First-principles data

HSE06 predicts that the Zr_Al defect in alpha-Al2O3 (R-3c) (in its lowest form at each charge) (remark: not checked against measurements) has a relaxation volume ΔV_rel of the -1 charge state, Fermi energy at the valence band edge of 14.5 Å3 and a relaxation volume for q = -1, E_F at the CBM of 6.3 Å3.

harmonic transition-state theory on r2SCAN+rVV10//rev-vdW-DF2 gives *CH3C → *CH2C + *H on Al3Ta(110) (Al-terminated) (remark: the same calculation in rev-vdW-DF2 missed its lab check on barriers) a log10(k_f/s⁻¹) at 200 °C of 1.8, a log10(k_f/s⁻¹) at 300 °C of 3.7, a log10(k_f/s⁻¹) at 400 °C of 5.1 and a log10 of the site-normalized backward rate constant in s⁻¹ at unit coverages, 300 °C of 7.5.

r2SCAN-D4/SMD//B3LYP-D4 predicts that the aqueous reaction HOOCCOOH + Zn(OH)(OGa(OH)2(H2O))(H2O)2 → Zn(OH)(OC(O)(C(O)(OH)))(H2O)2 + Ga(OH)3(H2O) (undissociated molecules at 1 mol/L in pure water, no explicit solvent) (remark: checked against only a few measurements) has a Gibbs free energy of reaction at 25 °C of -1.4 kJ/mol.

r2SCAN predicts that H in the Σ7 (0001) twist grain boundary of HCP Ru (one solute atom per 1.33 nm²) (remark: not checked against measurements) has an E_seg^FS (interstitial site in bulk Ru → most stable site on either fracture surface, negative = bound) of -0.96 eV.

ωB97M-V//ωB97X-D3(BJ) predicts that the dissociation of SiHClBrI⁻ into SiHBrI⁻ and Cl in the gas phase (remark: not checked against measurements) has a fragmentation energy at 0 K of 2.91 eV.

rev-vdW-DF2 gives Al(C2H5)3 adsorbed on Al-terminated θ-CuAl2(001) precovered with 6.2 C2H5 per nm² (1.46 nm² cell) (remark: this method missed its lab check on clean surfaces; the surface itself rearranges; it binds differently on the clean surface) an adsorption energy penalty vs. the clean surface (positive = weaker binding) of 0.61 eV.

r2SCAN ΔSCF on r2SCAN+rVV10 geometries gives a C atom (bonded to 3 H and Si; one of 3 alike) of intact adsorbed SiMe3Cl on bare monoclinic HfO2(-111) (coverage 0.76 per nm²) (remark: its lab check passed, but had no case like this; at best metastable, as a reacted form is lower) a BE(C 1s) relative to E_vac of the surface prior to adsorption (single-line experimental calibration) of 290.23 eV.

HSE06 on r2SCAN+rVV10 geometries predicts that La/Mo co-doped orthorhombic Pbcn HfO2 with 6.25% La and 3.12% Mo on the cation sites (stress-free, one quasi-random Hf29La2MoO64 cell) (remark: not checked against measurements) has a highest occupied electronic level measured from that of the polar Pca2_1 structure, with energies lined up at the anions of -0.25 eV and a ΔE_CBM vs polar Pca21 phase (anion alignment) of 0.24 eV.